When BaMn₂P₂ [I4/mmm, No. 139] (double counting: following, kelvin: 600) is calculated with PBEsol+DMFT at 600 K, the relative spectral weight of the magnetic ions at the poorer edge of that gap is 0.0 %.

When AuGaSe₂ [Ibam, No. 72] is calculated with r2SCAN+rVV10, the average volume per atom is 24.0 Å^3/atom.